DFT results

crystal & symmetry & theory & remark & enthalpy of mixing ΔH_mix from the C2/m end members Ba2LaNbO6 and Ca2LaNbO6 [meV per atom] \\
\hline
Ba3CaLa2Nb2O12 & Pm & r2SCAN & doubtful: the cell and its end members may not have kept one structure & 20.04 \\